[HSE06] LiYbCu2P2(10-10) (P-3m1, trigonal), slab thickness = 6.8 Å: electronic DOS in a window of about ±0.2 eV centered on the Fermi energy = 0.403 states/eV per atom
[PBEsol] Mg3Pd3Ga2(001) (Cmcm, orthorhombic), slab thickness = 6.5 Å (remark: doubtful): electronic DOS in a window of about ±0.2 eV centered on the Fermi energy = 0.316 states/eV per atom